Computed values

Sn4SeTe7 (Cm, monoclinic)
functional: rev-vdW-DF2
volume: 34.4 Å³ per atom